First-principles data

We ran HSE06 ΔSCF on r2SCAN+rVV10 geometries on a C atom (bonded to H, O and 2 C) of intact adsorbed AlMe2(OiPr) on SiO2 (amorphous, Si-CH3 coverage 4.1 nm⁻²) (coverage 0.69 × 10¹⁴ cm⁻²) (remark: its lab check passed, but had no case like this; one small patch, and a learned potential made the glass) and found that its binding energy Eb of the carbon 1s level with respect to the vacuum level of the surface without adsorbates (calibrated to one measured line) is 291.79 eV.